According to MS-PBEl, neutral argon in an interstitial position (Ar(i)) in CaMgCu (No. 57) (24-atom cell) has a near-Fermi-level density of states (DOS, window half-width ≈ 0.4 eV) of 0.488 states/eV per atom.

At the r²SCAN level, a nickel substitutional on titanium (Ni(Ti)) in titanium mononitride (1 in 16) shows a near-Fermi-level density of states (DOS, window half-width ≈ 0.4 eV) of 0.409 states/eV per atom, an electron spin polarization in an energy window around EF of -5.19 %, a cell spin magnetic moment of 1.89 Bohr magnetons and a largest single-site spin moment (m_max) of 1.498 Bohr magnetons.

At the HSE06 level, the elemental mercury(10-11) surface (No. 194) (10.0 Å film) shows a work function φ of 4.10 eV. Experiment gives Hg (solid, R-3m) a work function of 4.43 eV (polycrystal, 173 K).

At the BEEF-vdW level, a neutral Pb vacancy (site 2 of 4) in Pb6SeTe5 (Pmmm) (24-atom cell, from the pure elements) (remark: doubtful: it includes the strain energy of another functional's geometry) shows a defect formation energy of 1.92 eV.

At the PET-MAD-S 1.6+D3(BJ) (machine-learned potential) level, MgHgZn2TeSe3 (No. 1) shows a VRH shear modulus G of 20.65 GPa, an isotropic Young's modulus in the Voigt–Reuss–Hill (VRH) scheme of 54.70 GPa, a largest normal-mode wavenumber at the simulation cell's Brillouin-zone center of 289.2 1/cm, an energy relative to the composition-weighted average of MgHgZn2Te4 and MgHgZn2Se4 in their I-4 forms of 9.746 meV/atom, a Poisson's ratio νH in the Hill approximation of 0.324 and a polycrystalline longitudinal sound velocity of 3.730 km/s.

According to PET-OMat-S (machine-learned potential), TiWCoPtSi4 (Cm) has a volume of 14.1 Å³ per atom.

According to mBEEF, Mg8RuRh3Ir2Au2 (No. 6) (remark: doubtful: it includes the strain energy of another functional's geometry) has an energy relative to the composition-weighted average of Mg4Rh2IrAu and Mg4Ru2IrAu in their R-3m forms of -0.242 meV/atom.

At the PET-OMAD-S (machine-learned potential) level, a neutral missing indium atom (v(In)) in Au3Ag2In (No. 187) (24-atom cell, from the pure elements) shows a defect formation energy of 0.12 eV.

According to HSE06, the InSn5(010) surface (No. 65) (21.6 Å film) (remark: doubtful) has a near-Fermi-level density of states (DOS, window half-width ≈ 0.2 eV) of 0.485 states/eV per atom.

According to r2SCAN+D3(BJ), the Hf4TiN5(110) surface (No. 87) (14.9 Å film) has an E_surf of 2.86 J m⁻².

According to optPBE-vdW, a titanium substitutional on niobium (Ti(Nb)) in AuNbS3 (No. 11) (1 in 6) has a calculated HOMO-LUMO energy gap ΔEHL of 0.000 eV.

At the HSE12 level, Ti15In6Bi2As (No. 69) shows a calculated band gap of 0.00 eV.

According to vdW-DF-cx, the Ir2PdNi(11-20) surface (No. 166) (6.7 Å film) (remark: doubtful: it includes the strain energy of another functional's geometry) has an E_surf of 3.24 J m⁻².

According to vdW-DF3-opt1, V2WSiGe5 (No. 1) has a near-Fermi-level density of states (DOS, window half-width ≈ 0.4 eV) of 0.456 states/eV per atom.

According to PBEsol, the (100) surface of Si2CGe (C2) (12.0 Å film) has an electron affinity (EA) of 4.79 eV.

At the PBEsol level, In3Te4 (No. 215) shows a near-Fermi-level density of states (DOS, window half-width ≈ 0.4 eV) of 0.468 states/eV per atom.

At the HSEsol level, a neutral missing oxygen atom (v(O)) (next to 1 Hf and 1 Mo) in Ba3Hf2MoO9 (No. 164) (30-atom cell) shows a cell spin magnetic moment of 6 Bohr magnetons and a largest single-site spin moment (m_max) of 1.704 Bohr magnetons.

At the r²SCAN level, CrRu5 (No. 8) shows a calculated band gap of 0.00 eV.

According to HSE06, the In2Al3P4Sb(010) surface (No. 8) (6.1 Å film) has an E_surf of 0.77 J m⁻².

According to r²SCAN, MgCdTeS (No. 8) has an electron effective mass of 0.19 m_0.

At the HISS+SOC level, the Pb3TeO4I2(010) surface (No. 38) (5.7 Å film) shows a calculated band gap of 2.97 eV.

According to rSCAN, Nb2Cr3Si (P63/mmc) has an E_f of -0.22 eV atom⁻¹.

At the PBEsol level, Ta16Cu2Au2AlGa3 (I422) shows a near-Fermi-level density of states (DOS, window half-width ≈ 0.4 eV) of 0.674 states/eV per atom and an energy relative to the composition-weighted average of Ta8CuAuGa2 and Ta8CuAuAl2 in their P422 forms of 5.216 meV/atom.

At the rev-vdW-DF2 level, MgRh2Bi4 (No. 166) (remark: doubtful: it includes the strain energy of another functional's geometry) shows an E_f of -0.05 eV atom⁻¹.